Simulation summary

When Ni2Si on a BAs (110) substrate is calculated with DFT (r2SCAN), the interface energy E_int is 1.89 J m-2.

When HfSi2 on an AlN (0001) substrate is calculated with DFT (r2SCAN), the interface energy E_int is 1.89 J m-2.

We ran DFT (r2SCAN) on ZrPd3 on a 6H-SiC (0001) substrate and found that its interface energy E_int is 1.52 J m-2.

We ran DFT (r2SCAN) on VSi2 on BAs(001) and found that its interface energy E_int is 1.58 J m-2.

When TiRh3 on a 6H-SiC (000-1) substrate is calculated with DFT (r2SCAN), the interface energy E_int is 0.74 J m-2.

When RhTe on a c-BN (110) substrate is calculated with DFT (r2SCAN), the interface energy E_int is 2.82 J m-2.

We ran DFT (r2SCAN) on CoSi2 on an InP (110) substrate and found that its interface energy E_int is 1.53 J m-2.

We ran DFT (r2SCAN) on YPt3 on an InGaP2 (001) substrate and found that its interface energy E_int is 0.02 J m-2.

We ran DFT (r2SCAN) on VPt on a Si (110) substrate and found that its interface energy E_int is 0.24 J m-2.

We ran DFT (r2SCAN) on Cu on a GaN (0001) substrate and found that its interface energy E_int is 1.74 J m-2.

When Pt on a diamond (110) substrate is calculated with DFT (r2SCAN), the interface energy E_int is 3.79 J m-2.

We ran DFT (r2SCAN) on W2B on an O-terminated diamond (100) substrate and found that its interface energy E_int is -1.38 J m-2.

We ran DFT (r2SCAN) on Pt3In on a SiGe (100) substrate and found that its interface energy E_int is -0.74 J m-2.

When TiSb2 on a GaN (0001) substrate is calculated with DFT (r2SCAN), the interface energy E_int is 1.10 J m-2.

When Hf2Si on a 6H-SiC (000-1) substrate is calculated with DFT (r2SCAN), the interface energy E_int is 1.60 J m-2.

When Pd2B on a ZnO (0001) substrate is calculated with DFT (r2SCAN), the interface energy E_int is 0.89 J m-2.